Simulation summary

Task: estimate the r2SCAN+D3(BJ) result for the (110) AuNaC2 surface [P4/mmm] (10.5 Å thin film).
Answer: calculated Eg (direct) 1.649 eV